DFT results

unsupported (001) nanosheet comprising 6 cationic layers of orthorhombic Pca21-Hf0.5Zr0.5O2, polar axis along c, alternating Hf and Zr planes, 1 OH⁻ adsorbed on the positive surface and 1 H⁺ on the negative surface per 26 Å² cell / r2SCAN+rVV10 (remark: not checked against measurements) / effective coordination number in cation layer 1 (counted from the polarization's positive face): 5.5 / effective coordination number in cation layer 2 (counted from the polarization's positive face): 6.8 / effective coordination number in cation layer 3 (counted from the polarization's positive face): 6.8 / effective coordination number in cation layer 4 (counted from the polarization's positive face): 6.8 / effective coordination number in cation layer 5 (counted from the polarization's positive face): 6.7 / effective coordination number in cation layer 6 (counted from the polarization's positive face): 5.7
free-standing (112) slab of tetragonal (P42/nmc) HfO2 with 8 cation layers, orientation referred to a 3.6 Å × 3.6 Å × 5.2 Å cell, in-plane strain ε_xx = ε_yy = +3%, uncovered faces / r2SCAN+rVV10 (remark: not checked against measurements; the film left that phase as it relaxed, and what it became depends on the search) / effective coordination number in cation layer 1 (counted from the surface, mean of both faces): 3.9 / effective coordination number in cation layer 2 (counted from the surface, mean of both faces): 5.8 / effective coordination number in cation layer 3 (counted from the surface, mean of both faces): 5.8 / effective coordination number in cation layer 4 (counted from the surface, mean of both faces): 5.9
unsupported (011) nanosheet comprising 8 cationic layers of orthorhombic Pca21-ZrO2, polar axis along c, 3 H2O adsorbed on each surface per 38 Å² cell / r2SCAN+rVV10 (remark: not checked against measurements) / effective coordination number in cation layer 1 (counted from the polarization's positive face): 6.5 / effective coordination number in cation layer 2 (counted from the polarization's positive face): 6.8 / effective coordination number in cation layer 3 (counted from the polarization's positive face): 6.5 / effective coordination number in cation layer 4 (counted from the polarization's positive face): 6.4 / effective coordination number in cation layer 5 (counted from the polarization's positive face): 6.4 / effective coordination number in cation layer 6 (counted from the polarization's positive face): 6.5